Computed values

Si: silicon with 3 C and 2 N added, structure cc8fe1 / PBEsol / E_rel (start = 0): -0.69 eV
HfO2: polar orthorhombic HfO2 with 1 N, 1 Y and 1 H added, and 1 Hf and 1 O removed, in charge state −1, structure d9deef / PBEsol / E_rel (start = 0): -0.98 eV